First-principles data

We ran DFT-PBEsol on ZrPt₂NiGe₄ in Pm and found that its unit-cell parameter a is 5.793 Å, its b-axis lattice constant is 3.763 Å, its cell length c is 6.044 Å, its mass per unit volume is 10.47 g/cm3, its ⟨d_NN⟩ is 2.476 Å and its β (conventional cell) is 91.27 deg. When Hf₂ZrWN₄ in P3m1 (at p = 5 GPa) is calculated with DFT-PBEsol, the unit-cell parameter a is 2.999 Å, the cell length c is 11.47 Å, the mass per unit volume is 12.79 g/cm3, the ⟨d_NN⟩ is 2.226 Å and the mean distance d_avg of the 6 nearest atoms from the W site is 2.202 Å. We ran DFT-PBEsol on Pr₂MgSnO₆ in P4/mmm (at p = 10 GPa) and found that its unit-cell parameter a is 3.879 Å, its cell length c is 7.793 Å, its mass per unit volume is 7.375 g/cm3, its ⟨d_NN⟩ is 2.058 Å, its d_min(Pr–first shell) is 2.564 Å and its longest Pr bond length in the first coordination shell is 2.947 Å. When TiPtIr₂Si₄ in Pm is calculated with DFT-PBEsol, the unit-cell parameter a is 5.423 Å, the b-axis lattice constant is 3.565 Å, the cell length c is 6.111 Å, the mass per unit volume is 10.40 g/cm3, the ⟨d_NN⟩ is 2.425 Å and the β (conventional cell) is 90.40 deg. We ran DFT-r2SCAN on ordered LuTa₀.₅Nb₀.₅O₄ in Immm and found that its unit-cell parameter a is 6.403 Å, its b-axis lattice constant is 6.851 Å, its cell length c is 7.032 Å, its mass per unit volume is 8.095 g/cm3 and its ⟨d_NN⟩ is 2.014 Å. When ordered Ba₂Mg₀.₅Zn₀.₅As₂ in I222 ((001) plane strained biaxially by -2.25%) is calculated with DFT-PBE, the unit-cell parameter a is 6.526 Å, the b-axis lattice constant is 6.908 Å, the cell length c is 13.81 Å, the mass per unit volume is 5.008 g/cm3, the ⟨d_NN⟩ is 2.902 Å and the d_min(As–first shell) is 2.622 Å. When ordered Zn₀.₅Cd₀.₅Al₂Se₄ in C2 is calculated with DFT-r2SCAN, the unit-cell parameter a is 8.032 Å, the b-axis lattice constant is 10.87 Å, the cell length c is 8.044 Å, the mass per unit volume is 4.339 g/cm3, the ⟨d_NN⟩ is 2.419 Å and the β (conventional cell) is 90.04 deg. When 4H-ZnS in P6₃mc ((0001) plane strained biaxially by +0.8%) is calculated with DFT-PBE, the unit-cell parameter a is 3.883 Å, the cell length c is 12.55 Å, the mass per unit volume is 3.949 g/cm3, the ⟨d_NN⟩ is 2.365 Å, the d_min(S–first shell) is 2.362 Å and the longest S bond length in the first coordination shell is 2.372 Å. When unstrained ZnS (4H, P63mc) is measured, a = 3.82, c = 12.48 Å. When unstrained ZnS (α, P63mc) is measured, the density is 3.98 g/cm³ (300 K).